Simulation summary

Q: What does phonons alone in r²SCAN, at 300 K give for Zr3CuO in Cmcm, orthorhombic?
A: The conduction-electron mean free path at 300 K calculated with r2SCAN plus any correction for spin-orbit interaction is 2.3 nm and the phonon contribution to the electrical resistivity at 300 K at the r2SCAN level, with any spin-orbit coupling (SOC) correction included is 91.73 μΩ-cm.

Q: What does the Boltzmann equation for a metal (on r²SCAN's electron-phonon coupling, with PBEsol's spin-orbit correction) give for NaAc3Se4 in Pm-3m, cubic?
A: The conduction-electron mean free path at 300 K calculated with r2SCAN plus any correction for spin-orbit interaction is 11.3 nm, the phonon contribution to the electrical resistivity at 300 K is 22.45 μΩ-cm, the 300 K resistivity of 8-nm-wide square nanowires from r2SCAN, corrected for spin-orbit interaction where applicable is 40.3 μΩ-cm, the electron transport relaxation time τ_tr at 300 K (Drude model, r2SCAN, incl. any SOC correction) is 12.9 fs, the maximum-to-minimum directional resistivity ratio from r2SCAN with any spin-orbit coupling correction is 1.00 and the phonon-limited resistivity at 300 K along the most conductive direction (r2SCAN, with any spin-orbit correction) is 22.45 μΩ-cm.

Q: What does phonons alone in r²SCAN, at 300 K give for Nb2InB in P6_3/mmc, hexagonal?
A: The conduction-electron mean free path at 300 K calculated with r2SCAN plus any correction for spin-orbit interaction is 15.5 nm and the phonon contribution to the electrical resistivity at 300 K at the r2SCAN level, with any spin-orbit coupling (SOC) correction included is 21.34 μΩ-cm.

Q: What does the Boltzmann equation for a metal (on r²SCAN's electron-phonon coupling, with PBEsol's spin-orbit correction) give for MnP-type PtGe in Pnma?
A: The conduction-electron mean free path at 300 K calculated with r2SCAN plus any correction for spin-orbit interaction is 7.5 nm, the phonon contribution to the electrical resistivity at 300 K is 27.54 μΩ-cm, the 300 K resistivity of 8-nm-wide square nanowires from r2SCAN, corrected for spin-orbit interaction where applicable is 42.7 μΩ-cm, the electron transport relaxation time τ_tr at 300 K (Drude model, r2SCAN, incl. any SOC correction) is 9.8 fs, the maximum-to-minimum directional resistivity ratio from r2SCAN with any spin-orbit coupling correction is 1.35 and the phonon-limited resistivity at 300 K along the most conductive direction (r2SCAN, with any spin-orbit correction) is 23.30 μΩ-cm.

Task: estimate the phonons alone in r²SCAN, at 300 K result for Er2PdGa3 in Cm, monoclinic.
Answer: conduction-electron mean free path at 300 K calculated with r2SCAN plus any correction for spin-orbit interaction 5.7 nm and phonon contribution to the electrical resistivity at 300 K 42.22 μΩ-cm

Q: What does the Boltzmann equation for a metal (on r²SCAN's electron-phonon coupling, with PBEsol's spin-orbit correction) give for SrRhSn3 in I4mm?
A: The conduction-electron mean free path at 300 K calculated with r2SCAN plus any correction for spin-orbit interaction is 9.0 nm, the phonon contribution to the electrical resistivity at 300 K at the r2SCAN level, with any spin-orbit coupling (SOC) correction included is 27.75 μΩ-cm, the 300 K resistivity of 8-nm-wide square nanowires from r2SCAN, corrected for spin-orbit interaction where applicable is 37.5 μΩ-cm, the electron transport relaxation time τ_tr at 300 K (Drude model, r2SCAN, incl. any SOC correction) is 12.0 fs, the maximum-to-minimum directional resistivity ratio from r2SCAN with any spin-orbit coupling correction is 1.52 and the phonon-limited resistivity at 300 K along the most conductive direction (r2SCAN, with any spin-orbit correction) is 21.44 μΩ-cm.

Task: estimate the phonons alone in r²SCAN, at 300 K result for TiO in P-62m.
Answer: conduction-electron mean free path at 300 K calculated with r2SCAN plus any correction for spin-orbit interaction 24.2 nm and phonon contribution to the electrical resistivity at 300 K 24.87 μΩ-cm
Measurements on TiO (B1, Fm-3m) find a resistivity of 285 μΩ cm (298 K).

Task: estimate the the Boltzmann equation for a metal (on r²SCAN's electron-phonon coupling, with PBEsol's spin-orbit correction) result for Zr8Sn in I4/mmm, tetragonal.
Answer: conduction-electron mean free path at 300 K calculated with r2SCAN plus any correction for spin-orbit interaction 2.0 nm, phonon contribution to the electrical resistivity at 300 K 90.60 μΩ-cm, 300 K resistivity of 8-nm-wide square nanowires from r2SCAN, corrected for spin-orbit interaction where applicable 105.2 μΩ-cm, electron transport relaxation time τ_tr at 300 K (Drude model, r2SCAN, incl. any SOC correction) 5.7 fs, maximum-to-minimum directional resistivity ratio from r2SCAN with any spin-orbit coupling correction 1.19 and phonon-limited resistivity at 300 K along the most conductive direction (r2SCAN, with any spin-orbit correction) 85.82 μΩ-cm

Q: What does the Boltzmann equation for a metal (on r²SCAN's electron-phonon coupling, with PBEsol's spin-orbit correction) give for Mg3Ir2In2 in R-3m?
A: The conduction-electron mean free path at 300 K calculated with r2SCAN plus any correction for spin-orbit interaction is 7.6 nm, the phonon contribution to the electrical resistivity at 300 K is 24.13 μΩ-cm, the 300 K resistivity of 8-nm-wide square nanowires from r2SCAN, corrected for spin-orbit interaction where applicable is 30.8 μΩ-cm, the electron transport relaxation time τ_tr at 300 K (Drude model, r2SCAN, incl. any SOC correction) is 9.5 fs, the maximum-to-minimum directional resistivity ratio from r2SCAN with any spin-orbit coupling correction is 4.55 and the phonon-limited resistivity at 300 K along the most conductive direction (r2SCAN, with any spin-orbit correction) is 17.85 μΩ-cm.

Task: estimate the the Boltzmann equation for a metal (on r²SCAN's electron-phonon coupling, with PBEsol's spin-orbit correction) result for Y2IrGe in P2_1/m, monoclinic.
Answer: conduction-electron mean free path at 300 K calculated with r2SCAN plus any correction for spin-orbit interaction 3.0 nm, phonon contribution to the electrical resistivity at 300 K at the r2SCAN level, with any spin-orbit coupling (SOC) correction included 92.25 μΩ-cm, 300 K resistivity of 8-nm-wide square nanowires from r2SCAN, corrected for spin-orbit interaction where applicable 74.5 μΩ-cm, electron transport relaxation time τ_tr at 300 K (Drude model, r2SCAN, incl. any SOC correction) 8.3 fs, maximum-to-minimum directional resistivity ratio from r2SCAN with any spin-orbit coupling correction 3.17 and phonon-limited resistivity at 300 K along the most conductive direction (r2SCAN, with any spin-orbit correction) 58.53 μΩ-cm

Q: What does phonons alone in r²SCAN, at 300 K give for NaPd2In4 in P4/mmm, tetragonal?
A: The conduction-electron mean free path at 300 K calculated with r2SCAN plus any correction for spin-orbit interaction is 10.0 nm and the phonon contribution to the electrical resistivity at 300 K at the r2SCAN level, with any spin-orbit coupling (SOC) correction included is 12.66 μΩ-cm.

Task: estimate the the Boltzmann equation for a metal (on r²SCAN's electron-phonon coupling, with PBEsol's spin-orbit correction) result for Ta3Ga2 in P4/mbm, tetragonal.
Answer: conduction-electron mean free path at 300 K calculated with r2SCAN plus any correction for spin-orbit interaction 11.1 nm, phonon contribution to the electrical resistivity at 300 K 18.90 μΩ-cm, 300 K resistivity of 8-nm-wide square nanowires from r2SCAN, corrected for spin-orbit interaction where applicable 22.4 μΩ-cm, electron transport relaxation time τ_tr at 300 K (Drude model, r2SCAN, incl. any SOC correction) 19.4 fs, maximum-to-minimum directional resistivity ratio from r2SCAN with any spin-orbit coupling correction 2.56 and phonon-limited resistivity at 300 K along the most conductive direction (r2SCAN, with any spin-orbit correction) 11.23 μΩ-cm

Task: estimate the phonons alone in r²SCAN, at 300 K result for YRh3In2 in P-3m1, trigonal.
Answer: conduction-electron mean free path at 300 K calculated with r2SCAN plus any correction for spin-orbit interaction 18.3 nm and phonon contribution to the electrical resistivity at 300 K 17.66 μΩ-cm

Q: What does phonons alone in r²SCAN, at 300 K give for Sc3GaN2 in P6_3/mmc, hexagonal?
A: The conduction-electron mean free path at 300 K calculated with r2SCAN plus any correction for spin-orbit interaction is 4.9 nm and the phonon contribution to the electrical resistivity at 300 K is 49.10 μΩ-cm.

Q: What does the Boltzmann equation for a metal (on r²SCAN's electron-phonon coupling, with PBEsol's spin-orbit correction) give for AcCdIn in C2/m, monoclinic?
A: The conduction-electron mean free path at 300 K calculated with r2SCAN plus any correction for spin-orbit interaction is 5.9 nm, the phonon contribution to the electrical resistivity at 300 K at the r2SCAN level, with any spin-orbit coupling (SOC) correction included is 64.54 μΩ-cm, the 300 K resistivity of 8-nm-wide square nanowires from r2SCAN, corrected for spin-orbit interaction where applicable is 90.4 μΩ-cm, the electron mean free time in the Drude model at 300 K is 10.5 fs, the maximum-to-minimum directional resistivity ratio from r2SCAN with any spin-orbit coupling correction is 1.93 and the phonon-limited resistivity at 300 K along the most conductive direction (r2SCAN, with any spin-orbit correction) is 51.03 μΩ-cm.

Q: What does the Boltzmann equation for a metal (on r²SCAN's electron-phonon coupling, with PBEsol's spin-orbit correction) give for Hf3NiN in Cmcm, orthorhombic?
A: The conduction-electron mean free path at 300 K calculated with r2SCAN plus any correction for spin-orbit interaction is 5.9 nm, the phonon contribution to the electrical resistivity at 300 K at the r2SCAN level, with any spin-orbit coupling (SOC) correction included is 34.75 μΩ-cm, the 300 K resistivity of 8-nm-wide square nanowires from r2SCAN, corrected for spin-orbit interaction where applicable is 38.0 μΩ-cm, the electron transport relaxation time τ_tr at 300 K (Drude model, r2SCAN, incl. any SOC correction) is 13.8 fs, the maximum-to-minimum directional resistivity ratio from r2SCAN with any spin-orbit coupling correction is 1.65 and the phonon-limited resistivity at 300 K along the most conductive direction (r2SCAN, with any spin-orbit correction) is 25.88 μΩ-cm.

Task: estimate the phonons alone in r²SCAN, at 300 K result for Rb3Cd7 in Cmmm, orthorhombic.
Answer: conduction-electron mean free path at 300 K calculated with r2SCAN plus any correction for spin-orbit interaction 2.3 nm and phonon contribution to the electrical resistivity at 300 K at the r2SCAN level, with any spin-orbit coupling (SOC) correction included 119.05 μΩ-cm

Q: What does phonons alone in r²SCAN, at 300 K give for ZrTi3N4 in Cmmm, orthorhombic?
A: The conduction-electron mean free path at 300 K calculated with r2SCAN plus any correction for spin-orbit interaction is 3.3 nm and the phonon contribution to the electrical resistivity at 300 K at the r2SCAN level, with any spin-orbit coupling (SOC) correction included is 21.43 μΩ-cm.

Q: What does phonons alone in r²SCAN, at 300 K give for CaScRh2 in P4/mmm, tetragonal?
A: The conduction-electron mean free path at 300 K calculated with r2SCAN plus any correction for spin-orbit interaction is 37.6 nm and the phonon contribution to the electrical resistivity at 300 K at the r2SCAN level, with any spin-orbit coupling (SOC) correction included is 3.47 μΩ-cm.

Task: estimate the phonons alone in r²SCAN, at 300 K result for KAg3Al2 in Cmcm, orthorhombic.
Answer: conduction-electron mean free path at 300 K calculated with r2SCAN plus any correction for spin-orbit interaction 12.9 nm and phonon contribution to the electrical resistivity at 300 K at the r2SCAN level, with any spin-orbit coupling (SOC) correction included 29.74 μΩ-cm

Task: estimate the the Boltzmann equation for a metal (on r²SCAN's electron-phonon coupling, with PBEsol's spin-orbit correction) result for Ti5GaSb3 in P6_3/mcm, hexagonal.
Answer: conduction-electron mean free path at 300 K calculated with r2SCAN plus any correction for spin-orbit interaction 4.7 nm, phonon contribution to the electrical resistivity at 300 K 80.44 μΩ-cm, 300 K resistivity of 8-nm-wide square nanowires from r2SCAN, corrected for spin-orbit interaction where applicable 100.4 μΩ-cm, electron transport relaxation time τ_tr at 300 K (Drude model, r2SCAN, incl. any SOC correction) 18.0 fs, maximum-to-minimum directional resistivity ratio from r2SCAN with any spin-orbit coupling correction 1.21 and phonon-limited resistivity at 300 K along the most conductive direction (r2SCAN, with any spin-orbit correction) 71.15 μΩ-cm

Q: What does phonons alone in r²SCAN, at 300 K give for TiRh2 in Pnma, orthorhombic?
A: The conduction-electron mean free path at 300 K calculated with r2SCAN plus any correction for spin-orbit interaction is 5.2 nm and the phonon contribution to the electrical resistivity at 300 K at the r2SCAN level, with any spin-orbit coupling (SOC) correction included is 69.20 μΩ-cm.

Q: What does the Boltzmann equation for a metal (on r²SCAN's electron-phonon coupling, with PBEsol's spin-orbit correction) give for HfSiSe in P4/nmm, tetragonal?
A: The conduction-electron mean free path at 300 K calculated with r2SCAN plus any correction for spin-orbit interaction is 21.4 nm, the phonon contribution to the electrical resistivity at 300 K is 17.85 μΩ-cm, the 300 K resistivity of 8-nm-wide square nanowires from r2SCAN, corrected for spin-orbit interaction where applicable is 46.8 μΩ-cm, the electron transport relaxation time τ_tr at 300 K (Drude model, r2SCAN, incl. any SOC correction) is 30.5 fs, the maximum-to-minimum directional resistivity ratio from r2SCAN with any spin-orbit coupling correction is 8.93 and the phonon-limited resistivity at 300 K along the most conductive direction (r2SCAN, with any spin-orbit correction) is 12.57 μΩ-cm.

Q: What does phonons alone in r²SCAN, at 300 K give for RbIn2As2 in C2/m, monoclinic?
A: The conduction-electron mean free path at 300 K calculated with r2SCAN plus any correction for spin-orbit interaction is 7.0 nm and the phonon contribution to the electrical resistivity at 300 K at the r2SCAN level, with any spin-orbit coupling (SOC) correction included is 64.01 μΩ-cm.

Task: estimate the phonons alone in r²SCAN, at 300 K result for CdIn7 in Fm-3m, cubic.
Answer: conduction-electron mean free path at 300 K calculated with r2SCAN plus any correction for spin-orbit interaction 7.0 nm and phonon contribution to the electrical resistivity at 300 K at the r2SCAN level, with any spin-orbit coupling (SOC) correction included 12.91 μΩ-cm

Task: estimate the phonons alone in r²SCAN, at 300 K result for Zr3GeN2 in P6_3/mmc, hexagonal.
Answer: conduction-electron mean free path at 300 K calculated with r2SCAN plus any correction for spin-orbit interaction 4.7 nm and phonon contribution to the electrical resistivity at 300 K at the r2SCAN level, with any spin-orbit coupling (SOC) correction included 37.11 μΩ-cm

Task: estimate the the Boltzmann equation for a metal (on r²SCAN's electron-phonon coupling, with PBEsol's spin-orbit correction) result for hexagonal HfB2.
Answer: conduction-electron mean free path at 300 K calculated with r2SCAN plus any correction for spin-orbit interaction 43.8 nm, phonon contribution to the electrical resistivity at 300 K 5.58 μΩ-cm, 300 K resistivity of 8-nm-wide square nanowires from r2SCAN, corrected for spin-orbit interaction where applicable 28.9 μΩ-cm, electron transport relaxation time τ_tr at 300 K (Drude model, r2SCAN, incl. any SOC correction) 41.0 fs, maximum-to-minimum directional resistivity ratio from r2SCAN with any spin-orbit coupling correction 1.19 and phonon-limited resistivity at 300 K along the most conductive direction (r2SCAN, with any spin-orbit correction) 5.28 μΩ-cm
In experiments on it, the resistivity is 9 μΩ cm (hexagonal).

Q: What does phonons alone in r²SCAN, at 300 K give for β1-Cu3Al in Fm-3m?
A: The conduction-electron mean free path at 300 K calculated with r2SCAN plus any correction for spin-orbit interaction is 16.7 nm and the phonon contribution to the electrical resistivity at 300 K at the r2SCAN level, with any spin-orbit coupling (SOC) correction included is 4.42 μΩ-cm.

Task: estimate the the Boltzmann equation for a metal (on r²SCAN's electron-phonon coupling, with PBEsol's spin-orbit correction) result for Sc3TaRu4 in I4/mmm, tetragonal.
Answer: conduction-electron mean free path at 300 K calculated with r2SCAN plus any correction for spin-orbit interaction 24.0 nm, phonon contribution to the electrical resistivity at 300 K at the r2SCAN level, with any spin-orbit coupling (SOC) correction included 5.29 μΩ-cm, 300 K resistivity of 8-nm-wide square nanowires from r2SCAN, corrected for spin-orbit interaction where applicable 18.2 μΩ-cm, electron transport relaxation time τ_tr at 300 K (Drude model, r2SCAN, incl. any SOC correction) 28.8 fs, resistivity anisotropy ρ_max/ρ_min 1.10 and e-ph-limited resistivity at 300 K, minimised over current direction 5.12 μΩ-cm

Task: estimate the phonons alone in r²SCAN, at 300 K result for Ti3VC4 in Cmmm, orthorhombic.
Answer: conduction-electron mean free path at 300 K calculated with r2SCAN plus any correction for spin-orbit interaction 5.5 nm and phonon contribution to the electrical resistivity at 300 K at the r2SCAN level, with any spin-orbit coupling (SOC) correction included 24.85 μΩ-cm

Task: estimate the the Boltzmann equation for a metal (on r²SCAN's electron-phonon coupling, with PBEsol's spin-orbit correction) result for Ti2NbBi in P4/mmm, tetragonal.
Answer: conduction-electron mean free path at 300 K calculated with r2SCAN plus any correction for spin-orbit interaction 4.2 nm, phonon contribution to the electrical resistivity at 300 K 35.23 μΩ-cm, 300 K resistivity of 8-nm-wide square nanowires from r2SCAN, corrected for spin-orbit interaction where applicable 35.1 μΩ-cm, electron transport relaxation time τ_tr at 300 K (Drude model, r2SCAN, incl. any SOC correction) 9.8 fs, maximum-to-minimum directional resistivity ratio from r2SCAN with any spin-orbit coupling correction 1.68 and phonon-limited resistivity at 300 K along the most conductive direction (r2SCAN, with any spin-orbit correction) 25.75 μΩ-cm

Q: What does phonons alone in r²SCAN, at 300 K give for α-ZrSi in Pnma?
A: The conduction-electron mean free path at 300 K calculated with r2SCAN plus any correction for spin-orbit interaction is 17.1 nm and the phonon contribution to the electrical resistivity at 300 K at the r2SCAN level, with any spin-orbit coupling (SOC) correction included is 19.72 μΩ-cm.